DFT results

*CH3CH(CH3)NCCH3 → *CH3C(CH3)NCCH3 + *H on theta-CuAl2(001) (Al-terminated) was studied in harmonic transition-state theory on r2SCAN+rVV10//rev-vdW-DF2 (remark: the same calculation in rev-vdW-DF2 missed its lab check on barriers), where its log10 of the forward rate constant in s⁻¹ at 200 °C equals 5.0, its log10 of the forward rate constant in s⁻¹ at 300 °C equals 6.3, its log10 of the forward rate constant in s⁻¹ at 400 °C equals 7.3 and its log10 of the reverse rate constant in s⁻¹ at 300 °C, per site at unit coverages equals 8.4.

the reaction Ir(chd)* → Ir* + chd* on Ir(211) (chd: 1,3-cyclohexadiene) was studied in harmonic transition-state theory on rev-vdW-DF2 (remark: this method missed its lab check on barriers; the barrier may be far too high, as the path may not begin at the reactant's lowest pose; DFT didn't follow the whole path), where its log10 of the forward rate constant in s⁻¹ at 200 °C equals 3.8, its log10 of the forward rate constant in s⁻¹ at 300 °C equals 5.6, its log10 of the forward rate constant in s⁻¹ at 400 °C equals 6.8 and its log10 of the reverse rate constant in s⁻¹ at 300 °C, per site at unit coverages equals 4.8.

Within harmonic transition-state theory on optB88-vdW//rev-vdW-DF2, CHC(a) → C2(a) + H(a) on the Mo(321) facet (remark: the same calculation in rev-vdW-DF2 missed its lab check on barriers) is found to have a log10 of the forward rate constant in s⁻¹ at 200 °C of 6.2, a log10 of the forward rate constant in s⁻¹ at 300 °C of 7.5, a log10 of the forward rate constant in s⁻¹ at 400 °C of 8.3 and a log10 of the reverse rate constant in s⁻¹ at 300 °C, per site at unit coverages of 4.3.

Within harmonic transition-state theory on RPBE//rev-vdW-DF2, the reaction Ni(tmeda)Cl2* → NiCl2* + tmeda* on Si-terminated NiSi2(111) (tmeda: tetramethylethylenediamine) (remark: may be bound too weakly, as this method favours another spin; the path may rise further; a lower path, on which other bonds change too, may exist; it probably has a faster way to split; only an estimate, as no saddle converged) is found to have a log10 of the forward rate constant in s⁻¹ at 200 °C of 5.7, a log10 of the forward rate constant in s⁻¹ at 300 °C of 6.8, a log10 of the forward rate constant in s⁻¹ at 400 °C of 7.6, a log10 of the reverse rate constant in s⁻¹ at 300 °C, per site at unit coverages of 2.5 and a log10 of the reactive sticking coefficient at 300 °C of -8.6.

Within harmonic transition-state theory on optB88-vdW//rev-vdW-DF2, the bond-breaking step that turns adsorbed H2O into adsorbed OH plus hydrogen adatom on Al/Sc-terminated Al3Sc(111) (remark: the same calculation in rev-vdW-DF2 missed its lab check on barriers) is found to have a log10 of the forward rate constant in s⁻¹ at 200 °C of 6.8, a log10 of the forward rate constant in s⁻¹ at 300 °C of 7.7, a log10 of the forward rate constant in s⁻¹ at 400 °C of 8.4, a log10 of the reverse rate constant in s⁻¹ at 300 °C, per site at unit coverages of -2.7 and a log10 of the reactive sticking coefficient at 300 °C of -0.7.

Within harmonic transition-state theory on r2SCAN+rVV10//rev-vdW-DF2, the reaction Al(CH3CH(CH2)CH3)3* → Al(CH3CH(CH2)CH3)2* + CH3CH(CH2)CH3* on Al-terminated RuAl(100) (remark: the same calculation in rev-vdW-DF2 missed its lab check on barriers) is found to have a log10 of the forward rate constant in s⁻¹ at 200 °C of 4.7, a log10 of the forward rate constant in s⁻¹ at 300 °C of 6.3, a log10 of the forward rate constant in s⁻¹ at 400 °C of 7.4, a log10 of the reverse rate constant in s⁻¹ at 300 °C, per site at unit coverages of 5.8 and a log10 of the reactive sticking coefficient at 300 °C of 0.0.

Within harmonic transition-state theory on rev-vdW-DF2, *CH3Cl → *CH3 + *Cl on Al3Ti(110) (Al-terminated) (remark: this method missed its lab check on barriers) is found to have a log10 of the forward rate constant in s⁻¹ at 200 °C of 5.2, a log10 of the forward rate constant in s⁻¹ at 300 °C of 6.5, a log10 of the forward rate constant in s⁻¹ at 400 °C of 7.4, a log10 of the reverse rate constant in s⁻¹ at 300 °C, per site at unit coverages of -6.3 and a log10 of the reactive sticking coefficient at 300 °C of -5.5.

BOC(CH3)(CHC(CH3)(O))* → acac* + B* on the Rh(211) surface (acac: acetylacetonate) was studied in harmonic transition-state theory on RPBE//rev-vdW-DF2, where its log10 of the forward rate constant in s⁻¹ at 200 °C equals 4.9, its log10 of the forward rate constant in s⁻¹ at 300 °C equals 6.4, its log10 of the forward rate constant in s⁻¹ at 400 °C equals 7.5 and its log10 of the reverse rate constant in s⁻¹ at 300 °C, per site at unit coverages equals 5.4.

Within harmonic transition-state theory on RPBE//rev-vdW-DF2, the reaction Si(CH3)2* → SiCH3* + CH3* on Cu(111) is found to have a log10 of the forward rate constant in s⁻¹ at 200 °C of 0.1, a log10 of the forward rate constant in s⁻¹ at 300 °C of 2.2, a log10 of the forward rate constant in s⁻¹ at 400 °C of 3.7 and a log10 of the reverse rate constant in s⁻¹ at 300 °C, per site at unit coverages of 9.5.

C2H2* → 2 CH* on Hf/N-terminated HfN(100) was studied in harmonic transition-state theory on rev-vdW-DF2 (remark: this method missed its lab check on barriers; the program warned about an electronic state), where its log10 of the forward rate constant in s⁻¹ at 200 °C equals -13.6, its log10 of the forward rate constant in s⁻¹ at 300 °C equals -9.0, its log10 of the forward rate constant in s⁻¹ at 400 °C equals -5.8, its log10 of the reverse rate constant in s⁻¹ at 300 °C, per site at unit coverages equals 4.2 and its log10 of the reactive sticking coefficient at 300 °C equals -9.9.

RhCl(CO)2* + AlI3* -> AlClI3* + Rh(CO)2* on Al/Rh-terminated RhAl (110) was studied in harmonic transition-state theory on r2SCAN+rVV10//rev-vdW-DF2 (remark: the same calculation in rev-vdW-DF2 missed its lab check on barriers; close to its periodic image, so may depend on the cell's size; no saddle, as the path falls straight to the products), where its log10 of the forward rate constant in site⁻¹ s⁻¹ at 200 °C and unit coverages equals -12.1, its log10 of the forward rate constant in site⁻¹ s⁻¹ at 300 °C and unit coverages equals -7.7, its log10 of the forward rate constant in site⁻¹ s⁻¹ at 400 °C and unit coverages equals -4.7 and its log10 of the reverse rate constant in s⁻¹ at 300 °C, per site at unit coverages equals -11.1.

the reaction RuF* → Ru* + F* on Ru/Si-terminated CsCl-type RuSi(110) was studied in harmonic transition-state theory on rev-vdW-DF2 (remark: this method missed its lab check on barriers), where its log10 of the forward rate constant in s⁻¹ at 200 °C equals 4.2, its log10 of the forward rate constant in s⁻¹ at 300 °C equals 5.6, its log10 of the forward rate constant in s⁻¹ at 400 °C equals 6.6 and its log10 of the reverse rate constant in s⁻¹ at 300 °C, per site at unit coverages equals 7.2.

Within harmonic transition-state theory on rev-vdW-DF2, the elementary step Al(CH3)2Cl2* → Al(CH3)Cl2* + CH3* on Al-terminated γ-phase TiAl(110) (remark: this method missed its lab check on barriers; no saddle was found on the path) is found to have a log10 of the forward rate constant in s⁻¹ at 200 °C of 6.4, a log10 of the forward rate constant in s⁻¹ at 300 °C of 7.3, a log10 of the forward rate constant in s⁻¹ at 400 °C of 8.0 and a log10 of the reverse rate constant in s⁻¹ at 300 °C, per site at unit coverages of 5.2.

the reaction Ru(CH2CHCHCH2)(PhEt)* + O* → Ru(cyclo[C(CHCH3)CHCHCHCHCH])(CH2CHCHCH2)* + OH* on Ru(10-11) (PhEt: ethylbenzene) was studied in harmonic transition-state theory on RPBE//rev-vdW-DF2 (remark: the barrier may be far too high, as the path may not begin at the reactant's lowest pose), where its log10 of the forward rate constant in site⁻¹ s⁻¹ at 200 °C and unit coverages equals -3.9, its log10 of the forward rate constant in site⁻¹ s⁻¹ at 300 °C and unit coverages equals -1.0 and its log10 of the forward rate constant in site⁻¹ s⁻¹ at 400 °C and unit coverages equals 1.0.

the reaction CH3CH(CH3)NCHCH3* → CH3CH(CH3)NCCH3* + H* on Al/Ni-terminated NiAl(110) was studied in harmonic transition-state theory on RPBE//rev-vdW-DF2, where its log10 of the forward rate constant in s⁻¹ at 200 °C equals 1.4, its log10 of the forward rate constant in s⁻¹ at 300 °C equals 3.2, its log10 of the forward rate constant in s⁻¹ at 400 °C equals 4.5, its log10 of the reverse rate constant in s⁻¹ at 300 °C, per site at unit coverages equals 3.8 and its log10 of the reactive sticking coefficient at 300 °C equals -14.7.

the surface reaction Ta(CH3)3(NH3)Cl2* → Ta(CH3)3Cl2* + NH3* on the N termination of ε-phase TaN(10-11) was studied in harmonic transition-state theory on r2SCAN+rVV10//rev-vdW-DF2 (remark: the same calculation in rev-vdW-DF2 missed its lab check on barriers; the barrier may be far too high, as the path may not begin at the reactant's lowest pose), where its log10 of the forward rate constant in s⁻¹ at 200 °C equals 4.0, its log10 of the forward rate constant in s⁻¹ at 300 °C equals 5.8, its log10 of the forward rate constant in s⁻¹ at 400 °C equals 7.0 and its log10 of the reverse rate constant in s⁻¹ at 300 °C, per site at unit coverages equals -5.9.

the reaction MoHCp2* → MoCp2* + H* on Si-terminated Mo3Si(110) was studied in harmonic transition-state theory on RPBE//rev-vdW-DF2, where its log10 of the forward rate constant in s⁻¹ at 200 °C equals 10.0, its log10 of the forward rate constant in s⁻¹ at 300 °C equals 10.6, its log10 of the forward rate constant in s⁻¹ at 400 °C equals 11.0 and its log10 of the reverse rate constant in s⁻¹ at 300 °C, per site at unit coverages equals 13.1.

Within harmonic transition-state theory on optB88-vdW//rev-vdW-DF2, the transfer of one fluorine atom from adsorbed Mo(NH)F6 to the Mo/N-terminated β-Mo2N(001) surface to leave adsorbed Mo(NH)F5 (remark: the same calculation in rev-vdW-DF2 missed its lab check on barriers) is found to have a log10 of the forward rate constant in s⁻¹ at 200 °C of 11.3, a log10 of the forward rate constant in s⁻¹ at 300 °C of 11.6, a log10 of the forward rate constant in s⁻¹ at 400 °C of 11.8 and a log10 of the reverse rate constant in s⁻¹ at 300 °C, per site at unit coverages of -0.7.

Within harmonic transition-state theory on optB88-vdW//rev-vdW-DF2, the elementary step SiI2* → SiI* + I* on the Si-terminated (210) surface of TiSi (cell with b < c < a) (remark: the same calculation in rev-vdW-DF2 missed its lab check on barriers; a bond is so stretched that an adsorbate may be little more than its pieces) is found to have a log10 of the forward rate constant in s⁻¹ at 200 °C of 11.8, a log10 of the forward rate constant in s⁻¹ at 300 °C of 12.0 and a log10 of the forward rate constant in s⁻¹ at 400 °C of 12.1.

Within harmonic transition-state theory on r2SCAN+rVV10//rev-vdW-DF2, CH3N(a) → CH2N(a) + H(a) on the Ni(111) facet (remark: the same calculation in rev-vdW-DF2 missed its lab check on barriers) is found to have a log10 of the forward rate constant in s⁻¹ at 200 °C of 6.1, a log10 of the forward rate constant in s⁻¹ at 300 °C of 7.3, a log10 of the forward rate constant in s⁻¹ at 400 °C of 8.1 and a log10 of the reverse rate constant in s⁻¹ at 300 °C, per site at unit coverages of 6.5.

CH3NCH(ads) → CH3N(ads) + CH(ads) on CoSi2(111) with Si termination was studied in harmonic transition-state theory on rev-vdW-DF2 (remark: this method missed its lab check on barriers), where its log10 of the forward rate constant in s⁻¹ at 200 °C equals -2.3, its log10 of the forward rate constant in s⁻¹ at 300 °C equals 0.3, its log10 of the forward rate constant in s⁻¹ at 400 °C equals 2.2 and its log10 of the reverse rate constant in s⁻¹ at 300 °C, per site at unit coverages equals 9.3.

the bond-breaking step that turns adsorbed Ti(NH3) into adsorbed Ti(NH2) plus hydrogen adatom on N/Ti-terminated TiN(100) was studied in harmonic transition-state theory on RPBE//rev-vdW-DF2 (remark: the barrier may be too low, as DFT didn't follow the whole path), where its log10 of the forward rate constant in s⁻¹ at 200 °C equals 9.9, its log10 of the forward rate constant in s⁻¹ at 300 °C equals 10.4, its log10 of the forward rate constant in s⁻¹ at 400 °C equals 10.8 and its log10 of the reverse rate constant in s⁻¹ at 300 °C, per site at unit coverages equals 7.6.

the bond-breaking step that turns adsorbed CH2CHCH into adsorbed CHCHCH plus hydrogen adatom on Ni/Si-terminated NiSi(111) was studied in harmonic transition-state theory on r2SCAN+rVV10//rev-vdW-DF2 (remark: the same calculation in rev-vdW-DF2 missed its lab check on barriers), where its log10 of the forward rate constant in s⁻¹ at 200 °C equals 5.2, its log10 of the forward rate constant in s⁻¹ at 300 °C equals 6.6, its log10 of the forward rate constant in s⁻¹ at 400 °C equals 7.6 and its log10 of the reverse rate constant in s⁻¹ at 300 °C, per site at unit coverages equals 2.5.

the reaction Ti(CH3C(CH3)O)* → Ti* + CH3C(CH3)O* on Si-terminated C49-TiSi2(021) (axes a < c < b) was studied in harmonic transition-state theory on rev-vdW-DF2 (remark: this method missed its lab check on barriers; the saddle has no imaginary mode on a rigid slab), where its log10 of the forward rate constant in s⁻¹ at 200 °C equals -1.5, its log10 of the forward rate constant in s⁻¹ at 300 °C equals 0.9 and its log10 of the forward rate constant in s⁻¹ at 400 °C equals 2.6.